rev-vdW-DF2 run on bare Nb(110), ordered monolayer of the phosphonic acid C6H7O3P (R-PO(OH)2 → RPO3H* + ½ H2, R = phenyl), 5.21 molecules per nm², 2 per cell (remark: this kind of calculation missed its lab check; such tilts were far too large; a packing that reacted further is lower, so the layer may not last) finished: tail tilt ⟨θ⟩ from the surface normal = 17.5 deg
rev-vdW-DF2 run on pristine Ru(10-10), ordered monolayer of the phosphonic acid C12H27O3P (R-PO(OH)2 → RPO3H* + ½ H2, R = dodecyl), grafting density 3.49 molecules/nm², 2 per simulation cell (remark: this kind of calculation missed its lab check; such tilts were far too large) finished: tail tilt ⟨θ⟩ from the surface normal = 52.5 deg
rev-vdW-DF2 run on clean monoclinic HfO2(001), ordered monolayer of the thiol C11H22S (R-SH → RS* + H*, R = undec-10-enyl, H* on a surface anion), grafting density 2.53 molecules/nm², 2 per simulation cell (remark: this kind of calculation missed its lab check; such tilts were far too large; includes a rearrangement of the surface) finished: tail tilt ⟨θ⟩ from the surface normal = 64.5 deg
rev-vdW-DF2 run on Ge(111), with one H on each top Ge atom, ordered monolayer of the alkene C8H8 (Ge-H* + R-CH=CH2 → Ge-CH2CH2R*, R = phenyl), 3.61 molecules per nm², 2 per cell (remark: this kind of calculation missed its lab check; such tilts were far too large) finished: tail tilt ⟨θ⟩ from the surface normal = 17 deg
rev-vdW-DF2 run on pristine Rh(111), ordered monolayer of the thiol C12H10S (R-SH → RS* + ½ H2, R = biphenyl-4-yl), grafting density 4.6 molecules/nm², 2 per simulation cell (remark: this kind of calculation missed its lab check; such tilts were far too large) finished: tail tilt ⟨θ⟩ from the surface normal = 12 deg
rev-vdW-DF2 run on H–Si(110) (one H on each surface Si), ordered monolayer of the alkyne C8H6 (Si-H* + R-C≡CH → Si-CH=CHR*, R = phenyl), grafting density 4.79 molecules/nm², 2 per simulation cell (remark: this kind of calculation missed its lab check; such tilts were far too large) finished: tail tilt ⟨θ⟩ from the surface normal = 22 deg